Q: What does r²SCAN+rVV10 give for a freestanding HfO2 membrane with (111) faces and 5 cation layers, derived from the polar oIII polymorph (Pca2_1) (polar c axis, coverage of 1 NH3 per 45 Å² on each face) (remark: not checked against measurements)?
A: The ⟨d(M–NH3)⟩ for NH3 bound to 1 cation on the P+ face is 2.33 Å, the average net Bader charge of 1-fold cation-coordinated NH3 at the positive polar surface is 0.07 e, the mean M–(μ_2-O) bond distance on the face with positive bound charge is 2.04 Å, the mean Bader partial charge on oxygen atoms bridging 2 cations at the face toward which the polarization points is -1.32 e, the mean M–(μ_3-O) bond distance on the face with positive bound charge is 2.13 Å and the mean Bader partial charge on oxygen atoms bridging 3 cations at the face toward which the polarization points is -1.33 e.

Task: estimate the transition-state theory on optB88-vdW//r²SCAN+rVV10 result for the reaction Mo(NtBu)2(NMe2)2 → Mo(NtBu)2(NMe2)* + NMe2* (Mo(NtBu)2(NMe2)2 = bis(tert-butylimido)bis(dimethylamido)molybdenum) at a full inhibitor layer of trimethoxy(propyl)silane (bound by Si(nPr)(OMe)3 → SiC5H13O2* + CH2O* + ½ H2; 2.0 per nm²) on clean Mo(110) surface (1.54 nm² supercell, gas pressure 10 Pa) (remark: not checked against measurements; a product has no bond to the surface, and might desorb; the inhibitors move aside, over an unknown barrier; the product can fall back, so it assumes a further step that takes 1 s; with estimated vibrations).
Answer: log10 of the site-normalized net reaction rate in s⁻¹ at 150 °C, with competing channels neglected -25.8, log10 of the site-normalized net reaction rate in s⁻¹ at 250 °C, with competing channels neglected -24.2 and log10 of the site-normalized net reaction rate in s⁻¹ at 350 °C, with competing channels neglected -23.4

Q: What does DD-RSH-CAM give for the aluminum interstitial in hafnium zirconate in Cmmm (remark: a lower state may be missing; this method missed its lab check on levels)?
A: The zero-phonon line (ZPL) for hole capture at q = +2 is 5.59 eV, the relaxation energy for hole capture in charge state +2 is 1.03 eV, the mean phonon energy ħω for hole capture at q = +2 is 75 meV, the lower bound to the Huang-Rhys S factor for hole capture at a centre in charge state +2 is 13.6, the classical barrier ΔEb for non-radiative hole capture in the +2 charge state is 5.06 eV and the emission peak energy for radiative hole capture in charge state +2 is 4.56 eV.

Q: What does ωB97M-V/SMD//B3LYP-D4 with 12 explicit outer waters plus a DLPNO-CCSD(T) correction found without them give for the stepwise complex formation equilibrium [CoF3(H2O)3] + F⁻ ⇌ [CoF4(H2O)2]⁻ + H2O in aqueous medium (remark: the same calculation in ωB97M-V/SMD missed its lab check; the method's mean absolute error on like measurements is 2.3 log units)?
A: The decadic logarithm of the complexation constant at 25 °C is -1.2.

Q: What does ωB97M-V//ωB97X-D3(BJ) give for gaseous ReO3Me (name: methyltrioxorhenium)?
A: The VIE is 11.94 eV.

Task: estimate the r²SCAN-D4//rev-vdW-DF2 result for the sublimation 1/2 Ga2(OtBu)2(Me)2Cl2(s) → GaC5ClH12O(g) (molecular solid crystallizing in P21/c, primitive cell containing 2 formula units) (remark: the same calculation in rev-vdW-DF2 missed its lab check on differences between like compounds).
Answer: electronic sublimation energy (no vibrational corrections) 161.5 kJ/mol and latent heat of sublimation at 298 K, estimated by subtracting 2RT from the static energy 156.6 kJ/mol

Task: estimate the PBE0-D3(BJ)//ωB97X-D3(BJ) result for gaseous C2HF5 (name: pentafluoroethane) (remark: not checked against measurements; the ion is at best metastable).
Answer: EA (adiabatic, highly elongated anion geometry) -0.79 eV and negative-ion vertical detachment energy (ion considerably stretched) 2.60 eV

Task: estimate the RPBE//rev-vdW-DF2 result for SiHCl3_ad on the Si termination of tetragonal MoSi2(112) already bearing O adatoms at an areal density of 12.1 nm⁻² (periodic surface cell of 1.24 square nanometres) (remark: the same calculation in rev-vdW-DF2 missed its lab check on clean surfaces; the surface itself rearranges; the layer has a lower arrangement that the search missed; may include a further rebuilding of the surface).
Answer: ΔE_ads (negative for stable adsorption) 0.27 eV

Q: What does optB88-vdW//r²SCAN+rVV10 give for the reaction O-H* + Hf(MeCp)2Me2 → O-Hf(MeCp)Me2* + MeCpH (Hf(MeCp)2Me2 = dimethylbis(methylcyclopentadienyl)hafnium) on amorphous TiO2 with 4.1 OH per nm² (1.46 nm² cell) (remark: not checked against measurements; one patch of a glass that a learned potential made)?
A: The ΔEr for non-interacting reactants going to non-interacting products is -0.75 eV.

Q: What does transition-state theory on optB88-vdW//r²SCAN+rVV10 give for (cyclopentadienyl)tris(dimethylamido)hafnium adsorbed on a full inhibitor layer of aniline (bound by aniline → C6H6N* + ½ H2; 5.4 per nm²), less one molecule per cell, on clean Cu(111) surface (1.48 nm² supercell, gas pressure 10 Pa) (remark: not checked against measurements; with estimated vibrations)?
A: The log₁₀ of the equilibrium fractional surface coverage of the undissociated molecule at 250 °C, reactions excluded is -8.2.

Q: What does RPBE give for Cl occupying Ni sites at the coincidence-lattice interface of NiAl(110) against Si-terminated SiC(111) of the 3C polytype (one solute atom per 1.16 nm², with SiC strained 1.4% and -0.6% to fit a 10:14 surface-cell match at 10.9° rotation) (remark: the same calculation in r2SCAN missed its lab check; an idealized interface, with no sites tried inside the SiC)?
A: The Rice-Wang ΔW_sep per solute, solute retained on the cleaved NiAl surface (< 0 embrittling) is -2.11 eV.

Task: estimate the r2SCAN result for the Al-C pair (Al on Rh's site and interstitial C) in metallic rhodium in Fm-3m (108-site cell, d_pair = 3.36 Å, 3 host neighbors in common, CN(C–Rh) = 6).
Answer: change in relaxation volume upon pair formation -0.1 Å³, greatest distance moved by a host atom 0.10 Å, partial charge on aluminum from Bader analysis 2.06 e, minimum Al-Rh distance 2.65 Å, distance of the aluminum atom from its nominal lattice position 0.04 Å and partial charge on carbon from Bader analysis -0.55 e

Q: What does PBE0-D3(BJ)/SMD//B3LYP-D4 give for the Sn-O bond-breaking step in wet etching of a tin-oxo resist by aqueous HCl (cluster model Sn(CH3)(OH)2-OSn(OH)2CH3) (3 additional explicit water molecules, 1 M preassociated etchant, incoming ligand binds to the metal first) (remark: this method missed its lab check; the change with temperature is unreliable; the metal has fewer neighbors than in many solids, so may react far more easily than its film; the metal may hold too few waters; ωB97M-V's barriers on metals are below measured ones; forms with a further bridge, which can be much lower, were left out)?
A: The log10 of the per-bond transition state theory rate in s⁻¹ at 80 °C with 1 M preformed etchant complex is 9.3.

Q: What does optB88-vdW//rev-vdW-DF2 give for CH3C(CH)N(ads) → CH3CN(ads) + CH(ads) on Ni(111) (remark: the same calculation in rev-vdW-DF2 missed its lab check)?
A: The Ea from the adsorbed reactant is 0.93 eV.

Task: estimate the HSE06 result for a phosphorus atom occupying a nitrogen lattice site in wurtzite aluminium nitride (charge state +1, total spin 1/2, approximate point group C3v).
Answer: combined contribution of all aluminum atoms to the net spin magnetisation 0.13 electrons, combined contribution of all nitrogen atoms to the net spin magnetisation 0.36 electrons and combined contribution of all phosphorus atoms to the net spin magnetisation 0.52 electrons

Q: What does RPBE give for Cl at the Cu(111)/Ta-terminated rock-salt TaN(111) coincidence interface (one solute atom per 0.72 nm², with TaN strained -2.3% and -2.3% to fit a 13:9 surface-cell match at 13.9° rotation) (remark: the same calculation in r2SCAN missed its lab check; an idealized interface, with no sites tried inside the TaN; the partner has distorted; the conductor would break within itself first)?
A: The solute-induced change in the work of separation per solute atom in the Rice-Wang model, solute on the Cu side after fracture (negative = embrittling) is -2.99 eV.

Task: estimate the PBE0-D3(BJ)//ωB97X-D3(BJ) result for Ru(CO)4⁺ formation from gas-phase RuI(CO)4 (e⁻ + RuI(CO)4 → Ru(CO)4⁺ + I + 2e⁻) (remark: not checked against measurements).
Answer: thermodynamic threshold (T = 0 K) 9.48 eV

Task: estimate the PBEsol on r²SCAN geometries result for diffusion of interstitial tungsten in titanium(III) nitride in Fm-3m (remark: not checked against measurements).
Answer: Em (3D) 1.32 eV and transition-state solution energy of W, highest saddle, vs. elemental bulk W 12.90 eV

Q: What does ωB97M-V//ωB97X-D3(BJ) give for the gas-phase dissociation In(O)H⁺ → InH + O⁺ (remark: not checked against measurements)?
A: The fragmentation energy at 0 K is 8.15 eV.

Task: estimate the r²SCAN+rVV10 on rescaled rev-vdW-DF2 geometries result for one nitrogen atom replacing silicon in the outermost plane of the silicon-terminated (111) face of TiSi2 in the C54 structure (unit cell with a < b < c, N leaves the site during geometry optimization) (remark: the same calculation in rev-vdW-DF2 missed its lab check on pure metals; the clean surface is partly reconstructed; reference state: metastable, as a structure with a displaced host atom lies lower).
Answer: segregation energy ΔE_seg referenced to a like site 4.4 Å beneath the surface (negative values favour this site) -2.13 eV

Q: What does PBE0-D3(BJ) on r²SCAN+rVV10 geometries give for one H2 molecule in Si44N62H26 model of a-SiN:H with 20% hydrogen content (site of lowest insertion energy in one supercell, nearest atom of the unperturbed glass 2.2 Å from its center, tightest contact H–H 2.15 Å) (remark: not checked against measurements; the glass is a bond-switching model)?
A: The gas insertion energy E_ins (w.r.t. the free gas, negative for binding) is -0.05 eV.

Q: What does HSE06 ΔSCF on r²SCAN+rVV10 geometries give for an F atom (bonded to Ga of the surface; F-surface Ga 1.74 Å) of reacted XeF2 (split into Xe (on Zn) and 2 × F (on Ga)) on clean amorphous InGaZnO4 (adsorbed at a surface density of 0.86 × 10¹⁴ per cm²) (remark: its lab check passed, but had no case like this; one small patch, and a learned potential made the glass; other products may be lower)?
A: The F 1s core-electron binding energy (CEBE) from the adsorbate-free substrate's vacuum level on a scale anchored to one measured line is 690.22 eV.

Task: estimate the B3LYP-D4/C-PCM with no outer waters result for [MoF2(OH)2(H2O)2]- (solvent: water) (octahedral, S = 3/2).
Answer: maximum harmonic frequency ω_max 3817 1/cm

Task: estimate the ωB97M-V//ωB97X-D3(BJ) result for the gas-phase oxidative addition MoCp2 + NH3 → MoH(NH2)Cp2 (remark: this method missed its lab check on transition metals' reaction enthalpies).
Answer: H(products) − H(reactants) at 298 K -28.6 kJ/mol, Gibbs free energy of reaction at 100 °C and 1 bar 34.8 kJ/mol, Gibbs free energy of reaction at 200 °C and 1 bar 51.0 kJ/mol, Gibbs free energy of reaction at 300 °C and 1 bar 66.9 kJ/mol and Gibbs free energy of reaction at 400 °C and 1 bar 82.4 kJ/mol

Q: What does PBE0-D3(BJ)/SMD//B3LYP-D4 give for the aqueous oxidation of the Ge-Si bond of Ge(SiH3)(OH)2-SiH3 (a cluster model of SiGe) by Br2 (3 further explicit waters, etchant at 1 mol/L, one-step oxidation) (remark: this method missed its lab check)?
A: The Gibbs free energy of the reactant complex relative to the separated reactants at 25 °C is 20.4 kJ/mol, the ΔG(separated reactants → TS, 25 °C) for concerted formation of Ge–Br and Si–Br and cleavage of Ge–Si and Br–Br is 59.8 kJ/mol and the free energy of the product complex with respect to the isolated reactants at 25 °C is -279.9 kJ/mol.

Task: estimate the r2SCAN result for monoclinic (P21/c) ZrO2 with Ba on 3.12% of the cation sites and compensating vacancies on 1.56% of the O sites (clamped to the polar phase's (111) plane at +1% biaxial strain, in its own lowest orientation, one quasi-random Zr31BaO63 cell) (remark: not checked against measurements).
Answer: ⟨ε^S⟩, static relative permittivity 21.9, ε⊥ at constant strain (long axis ≈55°, twofold axis ≈55° to the film normal, normal within the obtuse monoclinic angle) 23.7, mean high-frequency relative permittivity 5.00, smallest principal value of εr^S (static) 19.1, intermediate principal clamped static permittivity ε^S 22.7 and highest principal static relative permittivity at constant strain 23.9

Task: estimate the HSE06 on r²SCAN geometries (VASP) result for S on Si's site at the extrinsic stacking fault on (111) in elemental silicon in Fd-3m (net charge 0 e) (remark: not checked against measurements).
Answer: ΔE_seg (site adjacent to the fault plane, nearest position, negative = segregation favored) -0.105 eV and E_seg at the most stable site near the fault, negative for binding -0.123 eV

Task: estimate the HSE06 on r²SCAN geometries result for GaN (space group P63mc) with 2.08% O occupancy of the N sites (9.2×10²⁰ O atoms per cm³) (neutral dopants in a periodic supercell, undoped r2SCAN lattice parameters, without SOC) (remark: not checked against measurements).
Answer: VBM shift upon doping, with host-core alignment -0.048 eV, VBM spectral weight 97 %, O contribution to the valence band maximum 0.4 %, conduction-band shift ΔEc relative to the undoped crystal, aligned at the host cores -0.223 eV, band-unfolding weight of the CBM state 97 % and CBM weight on O 1.8 %

Q: What does ωB97X-D3(BJ) give for gaseous TiH2 (name: titanium dihydride)?
A: The Hirshfeld charge on Ti is 0.42 e, the Hirshfeld (stockholder) charge of each H atom is -0.21 e, the Hirshfeld Nα − Nβ for the Ti atom is 2.02 and the per-atom H Hirshfeld spin population is -0.01.

Q: What does CCSD(T)//PBE0-D3(BJ) give for the gas-phase reaction NbEtF4 → NbF4 + Et (remark: not checked against measurements)?
A: The BDE at 298 K is 223.5 kJ/mol.

Q: What does ωB97M-V/SMD//B3LYP-D4 give for the first transition state (TS1) for breaking the Si-N bond of the Si3N4 model cluster Si(OH)3-NH2 with OH⁻(aq) (no further explicit waters, etchant at 1 mol/L, associative path; at this point: Si-O forms)?
A: The WBI of the Si–N bond to the leaving group is 0.45, the IAO charge on the central Si atom is 1.82 e, the leaving-nitrogen IAO charge is -0.78 e and the Wiberg bond index of the forming Si–O bond is 0.16.

Q: What does harmonic transition-state theory on rev-vdW-DF2 give for the reaction Al(CH3)(Cp)* → Al(Cp)* + CH3* on Al-terminated Al3Ti(110) (remark: this method missed its lab check on barriers)?
A: The log10 of the forward rate constant in s⁻¹ at 200 °C is 11.6, the log10 of the forward rate constant in s⁻¹ at 300 °C is 11.8, the log10 of the forward rate constant in s⁻¹ at 400 °C is 12.0 and the log10 of the backward rate constant in site⁻¹ s⁻¹ at 300 °C and unit coverages is 11.3.